First-principles data

With r2SCAN+rVV10, we obtain for the Sc adatom defect in free-standing monolayer MoTe2 (2H phase) a most stable charge with Fermi level in mid gap of 1 e.